First-principles data

Formula; System; Theory; Remark; Shortest bond length Ge-Ge [Å]; Longest bond length Ge-Ge [Å]; Bond length Ge-Si (to the adsorbate) [Å]
pristine p(2×2)-reconstructed Ge(100) with buckled dimers; "surface Ge atom (bonded to 3 Ge, and to Si of the adsorbate; 0.3 Å below the adsorbate-free surface's top heavy atom) beside the adsorbed product of the step SiMe3(NMe2) → SiMe3* + NMe2*, coverage 0.78 × 10¹⁴ cm⁻²"; r²SCAN+rVV10; the product may have lower forms; 2.46; 2.51; 2.39